Simulation summary

O14 P1 W4 (space group P2₁2₁2₁) by hybrid DFT (HSE06) -> computed bandgap energy 0.0 eV